DFT results

ThCu2Sn2 (P4/nmm), ε_biax = +2% in the (001) plane | r2SCAN | strain normal to the (001) plane: -2.561 %
ordered Hf0.5Zr0.5S2, two-dimensional crystal, uniaxially strained in-plane by +1%, normal to a shortest lattice vector | optB88-vdW | hole mass (harmonic mean over directions): 0.257 m_e | energy relative to the unstrained cell: 0.964 meV/atom | uniaxial stress, positive in tension: 0.803 N/m
ZrMo2ReS8 (P3m1), +2.4% biaxial strain in the (0001) plane, other dimensions held | optB88-vdW (remark: doubtful) | density of states within about 0.4 eV of the Fermi level: 0.274 states/eV per atom
K2PtSi2 (P-3m1) | HSE06 (remark: doubtful: the step to a band edge, which was taken from another method's bands, may not hold here) | calculated smallest direct gap: 0.281 eV
NaMoSO (R3m), ε_biax = +2% in the (0001) plane | r2SCAN+D3(BJ)-ATM | density of states within about 0.2 eV of the Fermi level: 0.419 states/eV per atom | mean Fermi velocity: 4.558 10⁵ m/s | energy relative to the unstrained cell: 7.174 meV/atom | mean in-plane stress, positive in tension: 4.104 GPa
C2Si (P3m1) | CHGNet 0.3.0 (machine-learned potential) | volume: 8.7 Å³/atom
C15 ZrFe2 | PBEsol | formation energy: -0.33 eV/atom; vs expt.: formation enthalpy = -75 kJ/mol
WN2 (P6_3/mmc) | PBEsol (remark: without LO-TO splitting) | highest zone-center phonon frequency: 1138 cm-1
GeInSbSe4 (I-4m2), constrained to the GeBiSbSe4 lattice | PBEsol | mean distance to the nearest neighbour: 2.745 Å | mean distance from the In site to its 6 nearest neighbours: 2.807 Å
VNi2AlO6 (R3) | r2SCAN (remark: doubtful) | mean electron effective mass: 2.44 m_e
NiSnO2Cl2, two-dimensional crystal, uniaxial ε = +1.5% along the shortest lattice translation | LDA (remark: doubtful) | transverse strain in the plane: -0.254 %
HfWSi (Ima2) | LAK | density of states within about 0.2 eV of the Fermi level: 0.447 states/eV per atom